Computed values

| compound | symmetry | case | theory | result |
|---|---|---|---|---|
| L12 NbRu3 | - | -2.4% biaxial strain in the (001) plane | PBE | lowest ω_opt(Γ) (< 0 if imaginary) 141.6 cm^-1 |
| CuAu-I ordered InGaAs2 | P-4m2 | - | LDA | lowest ω_opt(Γ) (< 0 if imaginary) 59.01 cm^-1 |
| trigonal InScN2 | No. 156 | - | PBEsol | lowest ω_opt(Γ) (< 0 if imaginary) 121.6 cm^-1; ε∞ (isotropic average) 6.930; directionally averaged long-wavelength refractive index 2.632 |
| Sb2S3 | - | freestanding sheet | PBEsol | lowest ω_opt(Γ) (< 0 if imaginary) 55.79 cm^-1 |
| orthorhombic SnGeSi4 | No. 44 | - | PET-MAD-S 1.6 (machine-learned potential) | lowest ω_opt(Γ) (< 0 if imaginary) 82.27 cm^-1 |
| monoclinic Ga4HfGeSi2O14 | No. 8 | - | MACE-MPA-0 (machine-learned potential) | lowest ω_opt(Γ) (< 0 if imaginary) -79.41 cm^-1 |
| monoclinic PbSbS2Br | No. 12 | - | r²SCAN+rVV10 | lowest ω_opt(Γ) (< 0 if imaginary) 15.76 cm^-1 |
| InAl3P2As2 | Pmm2 | +3% biaxial strain in the (010) plane, other dimensions held | PBEsol | lowest ω_opt(Γ) (< 0 if imaginary) 63.81 cm^-1 |
| ScAlN2 | P4/mmm | +1.6% biaxial strain in the (110) plane | r2SCAN | lowest ω_opt(Γ) (< 0 if imaginary) -86.86 cm^-1 |
| trigonal GeSi2 | No. 164 | +2% biaxial strain in the (0001) plane | LDA | lowest ω_opt(Γ) (< 0 if imaginary) 74.79 cm^-1 |
| tetragonal Zn3PbSn2P6 | No. 115 | - | SevenNet-l3i5 (machine-learned potential) | lowest ω_opt(Γ) (< 0 if imaginary) 44.44 cm^-1 |
| orthorhombic AlB3N4 | No. 44 | at 1.5 GPa | PBE+D3(BJ) | lowest ω_opt(Γ) (< 0 if imaginary) -212.9 cm^-1 |
| monoclinic Mg3Al4 | No. 12 | - | LDA | lowest ω_opt(Γ) (< 0 if imaginary) 105.9 cm^-1 |
| half-Heusler TiCoAs | - | at 10 GPa | r²SCAN+rVV10 | lowest ω_opt(Γ) (< 0 if imaginary) 281.3 cm^-1 |
| orthorhombic ReMn5Pt2 | No. 38 | - | MACE-MPA-0 (machine-learned potential) | lowest ω_opt(Γ) (< 0 if imaginary) 69.32 cm^-1 |
| Sn2SSe3 | C2/m | - | SevenNet-0+D3(BJ) (machine-learned potential) | lowest ω_opt(Γ) (< 0 if imaginary) 22.92 cm^-1 |